DFT results

RhPt12Cu3 (P4/mmm) by r2SCAN -> average Bader volume of Rh 13.2 Å³, average Bader volume of Pt 15.8 Å³, average Bader volume of Cu 9.9 Å³
BiCr3(BO3)4 (No. 155) by r²SCAN+U -> Cr-site μ_spin magnitude (incl. SOC) 2.43 Bohr magnetons, net spin moment with SOC 8.99 μB per formula unit
UBr3Cl (No. 12) by r²SCAN+rVV10 -> in-plane me* 3.5 m0, conduction-band density-of-states effective mass 2.5 m0, effective density of states in the conduction band at 300 K 9.9e+19 cm⁻³, gap to the next-higher conduction band in the same spin channel 0.09 eV, separation between the spin-up and spin-down conduction band minima 0.97 eV, mh* 17 m0
C22H16Cl4CuS18 (No. 2) by r²SCAN+rVV10 -> Cl 3p PDOS per atom integrated over occupied states 5.6, centroid of the occupied Cl 3p PDOS (E_VBM = 0) -2.04 eV
Sc2Ni2Ge (No. 15) by r2SCAN -> reflectance at a wavelength of 450 nm 48 %, reflectance at a wavelength of 550 nm 48 %, reflectance at a wavelength of 633 nm 52 %, reflectance at a wavelength of 650 nm 53 %
FrNiInF6 (No. 74) by r²SCAN+U -> effective mass of electrons 0.55 m0
ThTe3 (Cmcm) by r²SCAN+rVV10 -> smallest tellurium–tellurium separation d_min 2.76 Å, dNN(Th–Te) 3.20 Å
Sc2Ni (No. 12) by r2SCAN -> principal component of the electric field gradient at the nickel site -5.35 ×10²¹ V/m², η of the EFG at Ni 0.41, absolute value of the nuclear quadrupole coupling constant of nickel 20.9 MHz, highest pure quadrupole resonance frequency of nickel 10.8 MHz
BaMnF5 (No. 15) by r²SCAN+U -> effective mass of holes in the c direction 1.1 m0, hole eff. mass (b direction) 46 m0
CsRh2As2 (I4/mmm) by r2SCAN (remark: metallic, and in good metals electrons carry most of the heat) -> bulk/shear modulus ratio 1.50, longitudinal sound velocity vL 3.82 km s⁻¹, sound velocity vT (shear mode) 2.26 km s⁻¹, vm 2.51 km s⁻¹, Debye temperature (ΘD) 259 K, κph,min 0.56 W/(m·K)
RbAuPuSe3 (Cmcm) by r²SCAN+rVV10 shifted to the HSE06 gap -> index of refraction along a at a wavelength of 589 nm 2.34, real part of the refractive index for E ∥ b at 589 nm 2.66, refractive index at 589 nm for light polarized along c 1.36
Sc6PoO12 (R-3) by r2SCAN -> hole effective mass in the ab plane 5.2 m0, effective mass of holes in the c direction 1.5 m0
La5Cu6 (No. 65) by r2SCAN -> average Bader volume of La 26.3 Å³, average Bader volume of Cu 21.9 Å³
trizinc divanadate (No. 15) by r2SCAN -> computed derivative of the smallest direct gap with respect to ln V 2.60 eV, bulk modulus of elasticity 83.5 GPa [measured: Zn3V2O8 (kagome staircase, orthorhombic, Cmce): bulk modulus = 120 GPa (XRD under pressure)]
Ta2V3B2 (C2/m) by r2SCAN -> electronic density of states at the Fermi level N(EF) 0.65 per eV per atom
AgCo(SO4)2 (No. 2) by r²SCAN+U -> elastic constant C44 26.7 GPa, elastic constant C55 22.7 GPa, elastic constant C66 30.5 GPa, elastic constant C14 -2.6 GPa, elastic constant C15 -2.1 GPa, elastic constant C16 0.4 GPa
PtGeSeS2 (C2/m) by r²SCAN+rVV10 -> bulk modulus B0 30 GPa
Mn2GaC (No. 160) by r2SCAN -> electronic density of states at the Fermi level N(EF) 0.41 per eV per atom
CuZnF6 (No. 148) by r2SCAN -> (ρλ)_max (worst transport axis) 39.9 ×10⁻¹⁶ Ω m², charge-current spin polarization Pj 100 %
MgNi2Ga (No. 123) by r2SCAN -> Ni 3d PDOS per atom integrated over occupied states 9.0, nickel 3d band centre (filled states only, Fermi level at zero) -1.92 eV, Ga 4s PDOS per atom integrated over occupied states 1.2, gallium 4s band centre (filled states only, Fermi level at zero) -7.51 eV, Ga 4p PDOS per atom integrated over occupied states 2.7, gallium 4p band centre (filled states only, Fermi level at zero) -4.23 eV
Ti3VGa2 (Cmmm) by r2SCAN -> bare conduction-electron plasma energy Ep 2.72 eV, smallest principal Drude plasma energy ħω_p 2.62 eV, lowest-energy plasmon 17.17 eV, solar absorptance αs (opaque) 45 %, T_vis of a 10 nm film 22 %, width of the hyperbolic region 0.00 eV
Ru2I3Br3 (Pm) by r²SCAN+rVV10 -> CIELAB lightness L* 63, CIELAB red-green coordinate a* -3, CIELAB b* (+ yellow, − blue) 2, chroma C* 4
Ca3Ru4Ga4 (I-43m) by r2SCAN -> average Bader volume of Ca 14.9 Å³, average Bader volume of Ru 21.9 Å³, average Bader volume of Ga 22.3 Å³
NaMnCrF6 (No. 150) by r²SCAN+U -> hull distance 0.0 meV/atom, volumetric mass density 3.49 g/cm³ [measured: density = 3.52 g/cm³ (single crystal)]
KCoTaSe3 (No. 11) by r2SCAN -> V/N 23.0 A^3/atom
double perovskite NaLa2OsO6 by r2SCAN -> Os-site μ_spin magnitude (incl. SOC) 1.32 Bohr magnetons
LaNiRhSb2 (No. 129) by r2SCAN -> V/N 20.9 A^3/atom
Cs3Bi3NpSe8 (No. 166) by r²SCAN+rVV10 -> ΔE to next VB (same spin) 0.19 eV
SrLa5Te8 (No. 82) by r²SCAN+rVV10 -> enthalpy of formation -1.90 eV per atom
Cu3Ni3Se8 (No. 166) by r2SCAN -> Cu-3d N(EF) per eV per Cu atom 0.35, Ni-3d N(EF) per eV per Ni atom 0.43, Se-4p N(EF) per eV per Se atom 0.63
Na3Co2MnO6 (No. 12) by HSE06 -> maximum absolute site-projected moment within Mn spheres 3.36 Bohr magnetons
CaLa2Cu2O6 (No. 139) by r2SCAN -> bulk modulus B0 148 GPa